RhI2Br (space group C2/m) | r2SCAN + SOC | valence-band spin-splitting energy: 0.00 meV | spin-splitting coefficient αVB: 0.00 eV Å | spin-splitting energy ΔE (CB): 0.00 meV | spin-splitting coefficient αCB: 0.00 eV Å
CaAu4Zn2Sn (space group R-3m) | r2SCAN | resistivity–mean free path product along the worst axis: 20.3 ×10⁻¹⁶ Ω m²
MgCoNiSn (space group F-43m) | r2SCAN | distance between the nearest cobalt and tin atoms: 2.66 Å | distance between the nearest magnesium and nickel atoms: 2.66 Å
monoclinic AcAm3Cr4O12 (space group No. 6) | r2SCAN+U | mean Bader atomic volume of chromium: 7.4 Å³ | mean Bader atomic volume of actinium: 18.9 Å³ | mean Bader atomic volume of americium: 16.8 Å³ | mean Bader atomic volume of oxygen: 11.2 Å³
trigonal Ba3SSe2 (space group No. 164) | r2SCAN+rVV10 | m* of holes parallel to the (001) plane: 0.96 mₑ | hole mass parallel to the c-axis: 0.92 mₑ
tetragonal Hf4InRh5 (space group No. 123) | r2SCAN | hafnium 5d density of states at the Fermi energy per eV per hafnium atom: 0.65 | rhodium 4d density of states at the Fermi energy per eV per rhodium atom: 0.51 | indium 5s density of states at the Fermi energy per eV per indium atom: 0.10 | indium 5p density of states at the Fermi energy per eV per indium atom: 0.26
DyWO4Cl (space group C2/m) | r2SCAN (remark: 4f levels left out) | ∂Eg/∂p: 4.1 meV/GPa | calculated band-gap deformation potential dE_g/d ln V: -0.33 eV | calculated slope of the minimum direct gap vs. ln(V/V0): -1.08 eV | bulk modulus: 79.0 GPa
trigonal Ag6Ba2In (space group No. 164) | r2SCAN | position of the reflectivity dip: 460 nm | dip reflectivity R_dip: 58 %
orthorhombic InRhYb (space group No. 62) | r2SCAN | real part of the relative permittivity at 633 nm: -5.2 | imaginary permittivity ε″ at 633 nm: 17
hexagonal As3MnRh6Si (space group No. 187) | r2SCAN | plasma energy: 3.13 eV | root mean square (RMS) electron velocity on the Fermi surface: 3.74 ×10⁵ m/s | figure of merit ρ0λ: 19.9 ×10⁻¹⁶ Ω m² | plasma frequency along the direction where it is lowest: 3.09 eV | largest principal plasma frequency: 3.15 eV | electrical resistivity times electron mean free path (ρ·λ) for transport along the best axis: 19.5 ×10⁻¹⁶ Ω m²
monoclinic Ca2H2O6S (space group No. 15) | r2SCAN + SOC | valence-band spin-splitting energy: 0.00 meV | spin-splitting coefficient αVB: 0.00 eV Å | spin-splitting energy ΔE (CB): 0.00 meV | spin-splitting coefficient αCB: 0.00 eV Å
Mg3Al2 (space group P4132) | r2SCAN | G-modulus: 26.8 GPa | Young's modulus E: 69.3 GPa | lateral contraction ratio ν: 0.29 | mass density: 2.14 g cm⁻³ | bulk modulus: 55.8 GPa | universal elastic anisotropy index: 0.14
tetragonal InRh4Sc2Zn (space group No. 123) | r2SCAN | D(EF): 0.33 per eV per atom
hexagonal ErPbPd (space group No. 189) | r2SCAN | distance between the nearest palladium and lead atoms: 2.83 Å | distance between the nearest erbium and palladium atoms: 3.05 Å
monoclinic Ag5Au7 (space group No. 12) | r2SCAN | optical absorption per unit volume of a small spherical particle in water between 400 and 700 nm: 37 μm²/μm³ | optical absorption per unit volume of a small spherical particle in water between 700 and 1350 nm: 0.81 μm²/μm³
tetragonal AgBiSn2 (space group No. 123) | r2SCAN+rVV10 | per-atom electron population of the occupied Bi(6s) states: 1.9 | barycentre of the filled part of the Bi 6s band referenced to the Fermi energy: -10.91 eV | per-atom electron population of the occupied Bi(6p) states: 3.0 | barycentre of the filled part of the Bi 6p band referenced to the Fermi energy: -2.90 eV